aqueous Si(SiH3)3–Cl + F⁻ reaction (Si–Cl scission, cluster model of Si after halogen etching), 2 further explicit waters, etchant at 1 mol/L, associative path | PBE0-D3(BJ)/SMD//B3LYP-D4 (remark: this method missed its lab check; rough, as its top isn't a saddle) | activation free energy at 25 °C (largest rise from the reactants or any earlier minimum): 41.0 kJ mol⁻¹ | per-bond log10 TST rate (rate in s⁻¹) for 1 M etchant at T = 25 °C: 5.6
cleavage of the Si–Si bond in the Si cluster model SiH2(OH)-SiH2SiH3 by aqueous OH⁻, 3 further explicit waters, etchant at 1 mol/L, associative path | DLPNO-CCSD(T)/CBS//B3LYP-D4 plus ωB97M-V/SMD solvation (remark: this method missed its lab check) | activation free energy at 25 °C (largest rise from the reactants or any earlier minimum): 54.8 kJ mol⁻¹ | per-bond log10 TST rate (rate in s⁻¹) for 1 M etchant at T = 25 °C: 3.2
cleavage of the Ge–H bond in the germanium cluster model Ge(GeH3)2(OH)–H by HF in aqueous solution, 3 further explicit waters, etchant at 1 mol/L, an alternative to the lowest path found, associative path | r²SCAN-D4/SMD//B3LYP-D4 (remark: this method missed its lab check; ωB97M-V's barriers for Ge and SiGe are far above those from measured etch rates) | activation free energy at 25 °C (largest rise from the reactants or any earlier minimum): 107.0 kJ mol⁻¹
Si–N bond-breaking reaction between H2PO4⁻ and a cluster mimicking silicon nitride (Si(NH2)3-NH2) under aqueous conditions, 3 further explicit waters, etchant at 1 mol/L, an alternative to the lowest path found, associative path | PBE0-D3(BJ)/SMD//B3LYP-D4 (remark: this method missed its lab check; ωB97M-V's Si-N barriers are far below those from measured etch rates) | activation free energy at 25 °C (largest rise from the reactants or any earlier minimum): 36.0 kJ mol⁻¹
the aqueous cleavage of the Si-Si bond of Si(SiH3)F2-SiH3 (a cluster model of silicon) by OH⁻, 3 further explicit waters, etchant at 1 mol/L, associative path | ωB97M-V/SMD//B3LYP-D4 (remark: this method missed its lab check) | activation free energy at 25 °C (largest rise from the reactants or any earlier minimum): 43.4 kJ mol⁻¹ | per-bond log10 TST rate (rate in s⁻¹) for 1 M etchant at T = 25 °C: 5.2
HF-facilitated reaction of water with Si(OH)3-SiH3 (a silicon cluster model) that breaks the Si–Si bond in aqueous solution, 3 further explicit waters, etchant at 1 mol/L, an alternative to the lowest path found, associative path | LC-ωPBE-D3(BJ)/SMD//B3LYP-D4 (remark: this method missed its lab check; a structure keeps a stray imaginary mode) | activation free energy at 25 °C (largest rise from the reactants or any earlier minimum): 124.8 kJ mol⁻¹
the aqueous cleavage of the Ge-Ge bond of GeH2(GeH3)-GeH3 (a cluster model of germanium) by F⁻, 3 further explicit waters, etchant at 1 mol/L, direct path with no adduct | ωB97M-V/SMD//B3LYP-D4 (remark: this method missed its lab check; ωB97M-V's barriers for Ge and SiGe are far above those from measured etch rates) | activation free energy at 25 °C (largest rise from the reactants or any earlier minimum): 159.2 kJ mol⁻¹ | per-bond log10 TST rate (rate in s⁻¹) for 1 M etchant at T = 25 °C: -15.1 | common logarithm of the per-bond second-order rate constant k2 in L mol⁻¹ s⁻¹ (Eyring theory, 25 °C, infinite dilution): -15.1
aqueous GeF3-SiH3 + HF reaction (Ge–Si cleavage, SiGe cluster model), 3 further explicit waters, etchant at 1 mol/L, associative path | DLPNO-CCSD(T)/CBS//B3LYP-D4 plus ωB97M-V/SMD solvation (remark: this method missed its lab check; ωB97M-V's barriers for Ge and SiGe are far above those from measured etch rates) | activation free energy at 25 °C (largest rise from the reactants or any earlier minimum): 210.8 kJ mol⁻¹ | per-bond log10 TST rate (rate in s⁻¹) for 1 M etchant at T = 25 °C: -24.1